Sr3Au2In3 (space group Cmcm) by r²SCAN → spectral extent of optical hyperbolicity 0.00 eV, average imaginary part of the interband relative permittivity (800–2500 nm) 33